First-principles data

- TiIrSi in Pnma, Au dopant on an Ir site, 1 in 8: r²SCAN energy of substitution 1.72 eV
- TeO2 in C2/c, V substituting for Te, 1 in 8: r2SCAN+rVV10 energy of substitution -3.29 eV
- ScPdSn in P6̄2c, Ni dopant on a Pd site (10-fold site), 1 in 12: PET-OMat-S (machine-learned potential) energy of substitution 0.79 eV
- D022 NbPd₃ in I4/mmm, Ca dopant on a Nb site, 1 in 9: SOGGA11 energy of substitution 0.24 eV
- ScGa2AlN4 in Amm2, Se substituting for N (next to 1 Al, 2 Ga and 1 Sc), 1 in 16: PBEsol energy of substitution 2.97 eV
- CrB-type NbB in Cmcm, P substituting for B, 1 in 14: SOGGA11 (remark: doubtful: it includes the strain energy of another functional's geometry) energy of substitution 0.57 eV
- MgZnRhO4 in Imma, Al substituting for Zn, 1 in 4: HSE06 energy of substitution -4.17 eV
- Cu3Au-type Ni₃In, Au dopant on a Ni site, 1 in 24: r²SCAN energy of substitution 0.07 eV